Simulation summary

When an O atom (bonded to 3 In and 1 Zn; 3.22 Å from the defect) at interstitial H (charge +1; as a hydroxyl; nearest metals Ga at 2.5 Å, Ga at 2.5 Å, In at 2.7 Å, In at 2.7 Å and In at 3.0 Å) in amorphous InGaZnO4 quenched at 3 K/ps is calculated with HSE06 on r²SCAN geometries (remark: such values missed their lab check; a learned potential made the glass; the sign means little, as η is near 1), the ¹⁷O QCC (C_Q) is 2.74 MHz.